First-principles data

With r²SCAN, we obtain for V at the Cu/TiN coincidence phase boundary with (111) planes facing each other and N-terminated TiN (most compressed Cu site, solute density 1/0.66 nm⁻², coincidence cell 4:3, twist 30°, ε(TiN) = -2.4%, -2.4%) (remark: not checked against measurements; an idealized interface, with no sites tried inside the TiN; the two sides sheared, so it depends on the coverage) an E_seg relative to a substitutional site in bulk Cu (negative if bound) of -0.14 eV.
Calculations on Ru at the Σ17 (410)[001] symmetric tilt grain boundary in fcc Cu (one solute atom per 0.79 nm²) with r²SCAN (remark: this method missed its lab check) yield a segregation energy at the most stable site, relative to a substitutional site in bulk Cu (negative = favorable segregation) of -0.29 eV.
With r²SCAN, we obtain for Ge at the Cu/TaN coincidence phase boundary, (111) plane of Cu against the N-terminated (0001) plane of WC-type TaN (area per solute 0.66 nm², supercell with 4:3 surface cells, rotation angle 30°, in-plane strains in TaN of -0.6% and -0.6%) (remark: not checked against measurements; an idealized interface, with no sites tried inside the TaN) a segregation energy at the most stable site, relative to a substitutional site in bulk Cu (negative = favorable segregation) of -0.02 eV.
With r2SCAN+rVV10, we obtain for Ru at the Cu(111)/h-BN interface (coherent, 2 BN layers) (area per solute 0.66 nm², supercell with 1:1 surface cells, rotation angle 0°, in-plane strains in BN of 0.7% and 0.7%) (remark: not checked against measurements; an idealized interface, with no sites tried inside the BN) a segregation energy at the most stable site, relative to a substitutional site in bulk Cu (negative = favorable segregation) of 0.15 eV.
Calculations on phosphorus segregated at the Cu(111)∥C-terminated 3C-SiC(-1-1-1) coincidence interface (area per solute 0.72 nm², supercell with 13:9 surface cells, rotation angle 13.9°, in-plane strains in SiC of -1.4% and -1.4%) with PBEsol (remark: not checked against measurements; an idealized interface, with no sites tried inside the SiC) yield a segregation energy at the most stable site, relative to a substitutional site in bulk Cu (negative = favorable segregation) of -0.82 eV.